Calculated properties

[harmonic transition-state theory on RPBE//rev-vdW-DF2] decomposition of surface-bound H2O to surface-bound OH and H on Mo(110) with 4.5 coadsorbed N(CH3)2 per nm², 1.12 nm² of surface per periodic cell (remark: the layer rearranges into a higher form than its reference, and a lower one may exist; any barrier to entering the layer is left out): log10 of the reaction probability per collision from the gas (300 °C, if the layer doesn't block it) = -8.7
[DFT-r2SCAN] F diffusion along the Σ3 (111)[1-10] symmetric tilt grain boundary in fcc Ir (remark: this method missed its lab check): activation energy including any defect formation (along [1-10]) = 2.46 eV, activation energy including any defect formation (along [11-2]) = 2.46 eV, activation energy in the easiest direction minus the bulk's = -0.48 eV, activation energy in the easiest direction minus the bulk's, plus the segregation energy = -0.74 eV